r2SCAN+rVV10 gives hexagonal BaZn3Sb3 (P63/m, #176) an interband ε2 (3 eV) of 15 and an interband ε2 (5 eV) of 7.4.
r²SCAN predicts that Li10Zn3Ge4O16 (P1) has a hole mass (along b) of 3.4 m_e, a hole mass (along a) of 10 m_e and a hole mass (along c) of 39 m_e.